Li2CdSnS4 (Pmn21), +3% biaxial strain in the (010) plane, other dimensions held | r2SCAN meta-GGA | average electron effective mass 0.28 m_e
SnS, sheet | DFT (PBE) | valence band maximum below the vacuum level 4.64 eV
GeSi2O6 (C222), -0.8% uniaxial strain along [001] | PET-OMat-S (machine-learned potential) | elastic strain energy 0.221 meV/atom | axial stress under uniaxial loading (tensile positive) -0.614 GPa
LiCoSc2 (Fm-3m) | DFT-LDA | C44 21.37 GPa | polycrystalline Poisson's ratio ν (Hill average) 0.354 | aggregate compressional wave velocity V_P 5.662 km s⁻¹ | v_t (polycrystal) 2.690 km s⁻¹ | elastic Debye temperature θ_D 363.4 K
ClO4ScY2 (P4/mmm, No. 123) | DFT (PBE) | V/N 16.2 Å^3/atom
CoFe3S2Se2 (Pm, No. 6), under uniaxial strain of -1% in the [100] direction | DFT (PBEsol) | calculated electronic band gap 0.00 eV
C7Mo6W (Cm, No. 8) | PET-OMat-S (machine-learned potential) | bulk elastic modulus 350 GPa
ordered Nb0.25Ta0.75 (P2/m, No. 10) | DFT-LDA | electronic DOS in a window of about ±0.2 eV centered on the Fermi energy 1.343 states/eV per atom | mean Fermi speed 4.447 10⁵ m/s
NiNbS4 (P-6m2), -1.2% biaxial strain in the (0001) plane | DFT (PBE) | electronic DOS in a window of about ±0.2 eV centered on the Fermi energy 0.561 states/eV per atom
Mg8S4Se3Te (P3m1) | HSE06@PBE | calculated electronic band gap 2.01 eV
O6PbTi2Zr (R32, No. 155) | DFT (PBE) | calculated electronic band gap 0.00 eV
Co3FeNi3Pt (P4mm, No. 99), ε_biax = -0.5% in the (001) plane | PET-OMat-S (machine-learned potential) | elastic strain energy 0.456 meV/atom | average in-plane stress (tensile positive) -1.274 GPa